Simulation summary

[GGA-PBEsol] Q³ α-cristobalite SiO2(101) surface (4.9 SiOH nm⁻²), band of the O-H stretch of weakly hydrogen-bonded OH bonded to Si (the lower in wavenumber of 2 such; one mode per cell) at the reacting site after the step Hf-O-H* + ZrCl4 → Hf-O-ZrCl3* + HCl (earlier: HfCl4 binds at O-H and loses Cl as HCl, then H2O replaces the grafted group's Cl with OH, releasing HCl (three times)), 1.6 nm² surface cell (remark: not checked against measurements; the product may have lower forms; rough, from few k-points): infrared band strength per cell, summed over the two in-plane axes = 290 km/mol
[r²SCAN] In-Ga-Zn oxide (amorphous, 5:1:3 metal atomic ratio), O atom (bonded to 2 In and 2 Zn; 3.01 Å from the defect) at interstitial H (charge -1; as a hydroxyl; nearest metals Zn at 2.4 Å, Ga at 2.5 Å, In at 2.6 Å, In at 2.7 Å and In at 2.8 Å) (remark: not checked against measurements; a learned potential made the glass; metals trap two of the electrons, and in HSE06 such forms are almost never as stable as charge +1; without the cell's charged background, about 0.2 eV higher per unit of positive charge; with the core hole its sign may differ): initial-state ΔBE(O 1s) vs. the O mean in the defect-free film = 0.20 eV, ΔEB(O 1s, initial state) with respect to the same site in the defect-free cell = -0.20 eV
[PBEsol on rescaled r2SCAN geometries] RuO2 (space group P42/mnm), neutral Ru vacancy, removed Ru referred to the pure element (remark: not checked against measurements; run without spin, though r2SCAN would give the crystal moments): formation energy = 3.07 eV
[r2SCAN + Kubo-Greenwood on PBEsol geometries] tungsten (space group #229), randomly located carbon interstitial defects (C_i), c = 6.0/100 per lattice site, no phonons, direction-averaged (remark: not checked against measurements; spin-orbit coupling, which is left out, would probably raise it): residual resistivity ρ0 = 40.9 uOhm cm, residual resistivity per unit defect concentration = 6.8 μΩ cm per % of sites
[PBE0-D3(BJ)//ωB97X-D3(BJ)] SiOF + Br channel of gas-phase SiOFBr dissociation (remark: not checked against measurements): bond dissociation energy at 0 K = 3.63 eV
[RPBE//rev-vdW-DF2] CCC on the Al-terminated (110) surface of Al3Ta (remark: the same calculation in rev-vdW-DF2 missed its lab check): ΔE_form (ref. CH4(g) and H2(g)) = 5.29 eV
[ωB97M(2)//PBE0-D3(BJ)] gas-phase reaction Al(CH3CH(CH2)CH3)2(N(CH3)2) → Al(CH3CH(CH2)CH3)(N(CH3)2)(CH3) + CH3CHCH2 (remark: the same calculation in ωB97M-V missed its lab check on main-group barriers): activation enthalpy of an individual reaction step at 298 K = 184.4 kJ mol⁻¹
[RPBE ΔSCF on r2SCAN+rVV10 geometries] bare C54-TiSi2(001), C atom (bonded to 2 H and 2 C) of intact adsorbed EtCOOH, coverage 0.64 per nm² (remark: not checked against measurements; the thin slab distorts; the surface is metastable, as it has a lower form; a bond of the surface opens): core-level C 1s binding-energy shift (relative to C bonded to 2 H and 2 C in gaseous EtCOOH, after adding the adsorbate-free surface's work function) = -2.00 eV
[ωB97M-V//ωB97X-D3(BJ)] gas-phase dissociation SiMe3(SMe) → SiMe2(SMe) + CH3 (remark: not checked against measurements): bond dissociation energy at 0 K = 3.94 eV
[LAK on r2SCAN geometries] am-InGaZnO4, Ga atom (bonded to 5 O; 3.85 Å from the defect) at an O vacancy holding two H (charge +2; as one H on metal and a hydroxyl; the missing O was bonded to 2 In, 1 Ga and 1 Zn; nearest metals Ga at 2.0 Å, In at 2.2 Å, Zn at 2.5 Å, In at 2.5 Å and Zn at 3.2 Å) (remark: such values missed their lab check; a learned potential made the glass): NQCC C_Q for Ga-71 = -15.7 MHz
[HSE] 4H-silicon carbide (space group #186), vacant C site adjacent to a Mg-for-Si substitution, hk pair with h on the C sublattice and k on the Si sublattice, net magnetic moment 0 μB when the charge is 0 and 1 μB when it is -1 (remark: such barriers missed their lab check, and real ones can be far lower): ΔEb for electron capture, q = 0 (classical, from potential energy curves along the configuration coordinate) = 0.17 eV, Eb (Marcus), electron capture, q = 0 = 0.10 eV, classical barrier to hole trapping by the defect in charge state -1, from configuration-coordinate curves = 2.34 eV, Eb (Marcus), hole capture, q = -1 = 1.79 eV
[HSE] 2H-tungsten disulfide, Ga-for-W substitution, Δμi = 0 for all elements, relative to the elemental phases (remark: a hybrid suits this metal reservoir poorly; not checked against measurements): E_f(q = -2, EF = E_VBM) = 6.27 eV
[r2SCAN-D4//PBE0-D3(BJ)] gas-phase reaction NbO(NMe2)3 → NbO(NMe2)2 + NMe2 (remark: not checked against measurements): enthalpy of bond dissociation at 298 K = 327.9 kJ mol⁻¹
[HSE] 1T-HfSe2 (monolayer, free-standing), defect: Ni adatom (remark: not checked against measurements): binding energy of the free neutral atom to the sheet (positive if bound) = 2.76 eV
[CCSD(T)//PBE0-D3(BJ)] gas-phase reaction Ga(iPr-amd) + H2O → Ga(OH) + HiPr-amd, iPr-amd: N,N'-diisopropylacetamidinato (remark: not checked against measurements): ΔH_298K for the reaction = -1.9 kJ mol⁻¹
[r2SCAN+rVV10 with PBEsol's Born charges and ε∞] oxygen-deficient Ga-doped rutile TiO2 (2 Ti-site Ga and 1 O vacancy in 8 f.u.), single-domain (110) thin film coherent with RuO2, at 0 K and constant strain, energetically preferred among sampled configurations, P1 structure, axes a ≤ b of the rutile parent cell (remark: this method missed its lab check; for one orientation of the dopants; the cell is polar, so this may be a frozen ferroelectric's response; undoped rutile TiO2 comes out much too soft): average static dielectric constant = 76.6, through-thickness static relative permittivity = 82.4, εs along a = 63.1, static dielectric constant along b = 88.7, static dielectric constant along c = 77.9
[harmonic transition-state theory on optB88-vdW//rev-vdW-DF2] the reaction Ru(acac)3* → Ru(CH3C(O)CHC(CH2)O)(acac)2* + H* on Ru(10-11), acac: acetylacetonate (remark: the same calculation in rev-vdW-DF2 missed its lab check on barriers; the barrier may be far too high, as the path may not begin at the reactant's lowest pose): log₁₀ of the surface reaction probability per collision from the gas phase at 300 °C = 0.0
[PBEsol on rescaled r2SCAN geometries] tungsten carbide (space group #187), isolated [10-10] nanowire with a diameter of 0.97 nm, made, 36-atom W18C18 repeat unit (remark: not checked against measurements): E − E_bulk per atom at 0 K = 1.274 eV atom⁻¹, excess energy normalized by the nominal surface area at 0 K = 4.80 J m-2
[r2SCAN ΔSCF on r2SCAN+rVV10 geometries] aminated m-HfO2(001) (3.8 μ-NH2 nm⁻², 3.8 μ-OH nm⁻²), O atom (in C2H3O2; bonded to C; accepting an H bond from N) of reacted acetic acid (split into C2H3O2 (on Hf) and H (on N)), adsorption density 0.95 nm⁻² (remark: its lab check passed, but had no case like this; the surface is metastable, as it has a lower form; other products may be lower): O 1s XPS binding energy referred to the vacuum level of the surface before adsorption and calibrated to a single measured peak = 536.19 eV, binding energy offset of the oxygen 1s photoemission peak from the substrate's own peak = 1.48 eV, initial-state O 1s chemical shift referenced to the substrate signal = 0.17 eV, final-state component of the O 1s CLS (referenced to the substrate line) = 1.31 eV
[HSE] α-beryllium oxide, Si interstitial (remark: a lower state may be missing; this method missed its lab check): q_max (stable charge states) = 4 e, lower end of the stable charge-state range = -4 e
[r²SCAN] amorphous InGaZnO with metal composition In:Ga:Zn = 4:2:3 in atomic ratio (remark: a learned potential made the glass): average Bader charge of In = 1.94 e, average Bader charge of Ga = 1.94 e, average Bader charge of Zn = 1.31 e, average Bader charge of O = -1.29 e
[B3LYP-D4/C-PCM with no outer waters] [Co(C3H4N2)(OH)(H2O)4]⁺ cation in water, octahedral, quartet, ligand bound by 1 ring N, protonated at ring N; ligand, in any protonation state: imidazole: oxygen–hydrogen bond length for the most positive hydrogen = 0.971 Å, zero-point vibrational energy (ZPVE) = 478.9 kJ mol⁻¹, ligancy of Co = 6
[optB88-vdW//rev-vdW-DF2] reaction N(CH3)2* + N2H4* → HN(CH3)2* + NH2NH* on Mo/N-terminated β-Mo2N(001) (remark: not checked against measurements): reaction energy E_rxn, non-interacting separate adsorbates = -0.62 eV
[optB88-vdW on rev-vdW-DF2 geometries] (0001) face of bare cobalt, ordered monolayer of the thiol C12H23F3S (R-SH → RS* + ½ H2, R = 12,12,12-trifluorododecyl), 3.81 molecules/nm², 1 per cell (remark: not checked against measurements; noisy by about 0.05 eV): substrate workfunction (WF) before SAM deposition = 5.23 eV
[LAK on r2SCAN geometries] GaAs (F-43m) with S on 6.25% of the As sites (1.4×10²¹ cm⁻³), periodic array of neutral dopants, at the undoped r2SCAN lattice, no spin-orbit coupling (remark: not checked against measurements): undoped-host L-valley offset EL − Ec = 0.276 eV, L-valley energy relative to the conduction band edge (doped minus undoped) = 0.141 eV
[r2SCAN+rVV10] Li/Al co-substituted wurtzite ZnO with cation-site fractions of 4.17% Li and 4.17% Al, zero stress, single Zn44Li2Al2O48 SQS, monodomain state (remark: this method missed its lab check): piezoelectric strain constant d33 = 12.5 pm/V, piezoelectric strain constant d31 = -6.2 pm/V, piezoelectric strain constant d15 = -13.7 pm/V, film piezoelectric modulus d33,f under substrate clamping, along c = 6.11 pm/V
[r2SCAN + SOC] vasilite (Pd16S7), relaxed using the r2SCAN functional: ⟨vF⟩ = 1.77 ×10⁵ m/s
[TASK] amorphous indium-zinc oxide with a cation ratio of In:Zn = 2:1 (remark: a learned potential made the glass; not checked against measurements): mean m*e (electron effective mass) = 0.246 m_0
[transition-state theory on rev-vdW-DF2//r2SCAN+rVV10] bare Cu(111), reaction Ru(EtCp)2 → C14H17Ru* + H* (by C-H scission; Ru(EtCp)2 = bis(ethylcyclopentadienyl)ruthenium) at a full inhibitor layer of acetylacetone (enol) (bound by Hacac → C5H7O2* + ½ H2; 2.7 per nm²), less one molecule per cell,, 1.48 nm² cell, gas at 10 Pa (remark: not checked against measurements; the inhibitors move aside, over an unknown barrier; with estimated vibrations): kB T² d ln k/dT for the reaction from the adsorbed state at 250 °C = 1.80 eV, decadic logarithm of the rate coefficient in s⁻¹ for reaction out of the adsorbed state at 250 °C = -3.4, base-10 logarithm of the reverse rate coefficient in s⁻¹ at 250 °C = 8.6, log10 of the reaction probability at 250 °C = -15.3
[harmonic transition-state theory on optB88-vdW//rev-vdW-DF2] the reaction Co(tmeda)Cl* → CoCl* + tmeda* on Al/Co-terminated CoAl(110), tmeda: tetramethylethylenediamine (remark: the same calculation in rev-vdW-DF2 missed its lab check on barriers; only an estimate, as no saddle converged): log10(k1/s⁻¹), forward step, T = 200 °C = 6.8, log10(k1/s⁻¹), forward step, T = 300 °C = 7.9, log10(k1/s⁻¹), forward step, T = 400 °C = 8.6
[r²SCAN] zinc-blende-type Al0.83Sc0.17N alloyed with La at a cation fraction of 2.08%, relaxed lattice parameters and positions (zero stress), one Al39Sc8LaN48 SQS, no configurational averaging (remark: not checked against measurements): ΔE relative to wurtzite = 74.5 meV per formula unit
[B2GP-PLYP-D3(BJ)//ωB97X-D3(BJ)] gas-phase electron-impact dissociative ionization CoBr(CO)3 + e⁻ → CO⁺ + CoBr(CO)2 + 2e⁻ (remark: not checked against measurements; a ground state's spin is unsure): reaction threshold energy from thermochemistry at 0 K = 15.12 eV